Simulation summary

Q: What does r²SCAN give for sillimanite (Al2SiO5) (temperature: 600)?
A: The maximum directional lattice thermal conductivity at 600 K from the Boltzmann transport equation with r2SCAN is 13.27 W m⁻¹ K⁻¹, the isotopically pure average lattice thermal conductivity at 600 K (r2SCAN, BTE) is 8.65 W m⁻¹ K⁻¹, the four-phonon contribution to the total scattering rate of heat-carrying phonons at 600 K (BTE, r2SCAN) is 15.0 %, the phonon mean free path at 50% cumulative lattice thermal conductivity at 600 K (BTE, r2SCAN) is 16.3 nm, the κL along a at 600 K (BTE, r2SCAN) is 6.11 W m⁻¹ K⁻¹ and the b-axis lattice thermal conductivity at 600 K from the Boltzmann transport equation with r2SCAN is 6.30 W m⁻¹ K⁻¹.